compound  symmetry  system  method  result
TiSTe  I212121  -  HSE06  theoretical smallest valence-to-conduction band gap at the same k-point 1.445 eV
Mo2CoPtAl8  R3  biaxial ε∥ = -4.5%, (10-10) plane  r²SCAN  mean atomic volume 13.9 A^3/atom
CdSn2O2Cl2  C2/m  -  LDA  hole effective mass mh* harmonically averaged over directions 1.107 m_0
AsF3  Ama2  -  HSEsol  theoretical Eg 6.76 eV
LaYMgAl  P4mm  -  BLYP  density of states within about 0.2 eV of the Fermi energy 0.871 states/eV per atom; avg. Fermi velocity vF 2.132 10⁵ m/s
Sn3Br4I2  P-3m1  -  r²SCAN  conduction-band effective mass 0.54 m_0
Tl2PdF3I  Amm2  same cell size and shape as Cs2PdF3I  HSE06  theoretical Eg 2.16 eV
ZnTiCl6  R-3  -  HSE06+BSE  exciton binding energy (lowest direct state) 0.967 eV; lowest optically allowed excitonic transition energy 2.420 eV